Simulation summary

Compound & Symmetry & System & Method & Remark & Result \\
\hline
reaction ZrCp2Cl2* + AlH3* → ZrCp2Cl* + AlH3Cl* on Al-terminated D023-ZrAl3(110) & - & - & harmonic transition-state theory on rev-vdW-DF2 & this method missed its lab check on barriers & log10 of the forward rate constant in s⁻¹ (200 °C, per site at unit coverages) 5.9; log10 of the forward rate constant in s⁻¹ (300 °C, per site at unit coverages) 6.9; log10 of the forward rate constant in s⁻¹ (400 °C, per site at unit coverages) 7.6; log10 of the backward rate constant in s⁻¹ (300 °C, per site at unit coverages) 5.4 \\
CH$_{3}$CH(a) → CH$_{3}$C(a) + H(a) on RuAl(110)-Al/Ru & - & - & harmonic transition-state theory on r2SCAN+rVV10//rev-vdW-DF2 & the same calculation in rev-vdW-DF2 missed its lab check on barriers; the saddle is mainly another motion than the bond's breaking; the slab's lower magnetic state isn't used & log10 of the forward rate constant in s⁻¹ (200 °C) 11.4; log10 of the forward rate constant in s⁻¹ (300 °C) 11.9; log10 of the forward rate constant in s⁻¹ (400 °C) 12.2; log10 of the backward rate constant in s⁻¹ (300 °C, per site at unit coverages) 1.7 \\
titanium disilicide (TiSi$_{2}$) & Fddd & Cr randomly substituted for Ti, defect concentration 36% on the Ti sublattice, 11.9 per 100 sites overall, FM starting configuration & r2SCAN on PBEsol geometries & this functional tends to overestimate metals' moments & density of states at the Fermi level 0.34 states/(eV atom) \\
fcc Ir(111) / Ir2Si-terminated MnP-type IrSi(101) junction & - & from bottom to top, 12:3 cell coincidence, strain no more than 1.8%, close-packed rows aligned & PBEsol + Landauer transport & the same calculation in r2SCAN missed its lab check on sharp joins of pure metals; an idealized interface; may not be converged & specific resistance 5.86 fΩ m²; mean electron reflection probability (incident from the lower Ir) 93.6 %; mean electron reflection probability (incident from the upper IrSi) 47.0 %; Landauer conductance per area 0.1200 ×10¹⁵ S/m² \\
CF2 adsorbed on fluorinated rutile GeO2(110), with 5.6 terminal F and 5.6 bridging F per nm² & - & coverage 0.93 per nm², intact & r2SCAN+rVV10 & at best metastable, as a reacted form is lower in r2SCAN+rVV10 & net Bader charge on the adsorbate 0.04 e; vacuum level shift on adsorption -0.23 eV \\
non-crystalline In-Zn oxide of metal composition In:Zn = 1:1 & - & In atom (bonded to 4 O and 1 H; to 5 O without the defect; 1.99 Å from the defect) at an O vacancy holding one H (charge +1; as H on metal; the missing O was bonded to 2 In and 2 Zn; nearest metals Zn at 1.9 Å, In at 2.1 Å, In at 2.2 Å, Zn at 2.3 Å and Zn at 3.0 Å) & DFT (r2SCAN) & such values missed their lab check, which had only other elements; a learned potential made the glass & quadrupole coupling C_Q of ¹¹⁵In -151 MHz; field-gradient asymmetry η 0.34 \\
a-Hf$_{0.5}$Zr$_{0.5}$O$_{2}$-coated a-SiO$_{2}$ & - & Si atom (bonded to 3 O at 1.53 to 1.55 Å; 2.0 Å from the defect's centre; 3.5 Å into the amorphous SiO2 from the interface) at an O vacancy (charge +2; 3.1 Å into the amorphous SiO2 from the interface) in a stack & r2SCAN ΔSCF on HSE06 geometries & atoms' shifts narrowly missed their lab check; one small model of the interface; includes a wider rearrangement of the stack; a final state kept from drawing electrons into an empty level; the frozen core made Si's shifts 12% too large in test molecules & core-level Si 2p binding-energy shift (relative to the same atom without the defect) 1.94 eV \\
non-crystalline In-Ga oxide of metal composition In:Ga = 3:1 & - & O atom (bonded to 3 In; 2.49 Å from the defect) at an O vacancy holding two H (charge 0; as two H on metals; the missing O was bonded to 3 In and 1 Ga; nearest metals Ga at 2.1 Å, In at 2.2 Å, In at 2.2 Å, In at 2.3 Å and In at 3.6 Å) & DFT (r2SCAN) & not checked against measurements; a learned potential made the glass; with the core hole its sign may differ & initial-state O 1s binding-energy shift (relative to its element's mean in the defect-free film) -0.56 eV; initial-state O 1s binding-energy shift (relative to the same atom without the defect) -0.10 eV \\